Computed values

compound, system, method, remark, initial-state ΔBE(O 1s) vs. the O mean in the defect-free film [eV], change in the atom's initial-state O 1s binding energy on introducing the defect [eV]
amorphous In-Ga-Zn oxide (In:Ga:Zn = 1:4:1), "O atom (bonded to 3 In and 1 Ga; 3.10 Å from the defect) at an O vacancy holding two H (charge 0; as two H on metals; the missing O was bonded to 1 In, 1 Ga and 2 Zn; nearest metals Zn at 1.9 Å, Zn at 2.0 Å, In at 2.2 Å, Ga at 2.3 Å and Ga at 3.6 Å)", r2SCAN, not checked against measurements; a learned potential made the glass; includes a lasting rearrangement of the glass; with the core hole its sign may differ, 0.06, 0.12
amorphous In-Ga-O with In:Ga = 1:1, "O atom (bonded to 3 In and 1 Ga; 3.43 Å from the defect) at interstitial H (charge +1; as a hydroxyl; nearest metals Ga at 2.5 Å, In at 2.7 Å, In at 2.7 Å, Ga at 2.8 Å and In at 3.1 Å)", r2SCAN, "not checked against measurements; a learned potential made the glass; without the cell's charged background, about 0.2 eV higher per unit of positive charge; with the core hole its sign may differ", -0.20, 0.00